| Crystal | System | Functional | Remark | Log10 of the rate constant of the reaction from the adsorbed state in s⁻¹ (250 °C) |
|---|---|---|---|---|
| OH-terminated amorphous HfO2 (6.7 OH nm⁻²) | reaction Si2H6 → SiH2(SiH3)* + H*, 1.19 nm² surface unit cell, gas-phase pressure of 10 Pa | transition-state theory on optB88-vdW//r²SCAN+rVV10 | r2SCAN+rVV10 missed its lab check on sticking probabilities; a lower path may exist; one patch of a glass that a learned potential made; other bonds change too; the saddle may be that of another motion; with estimated vibrations | 0.8 |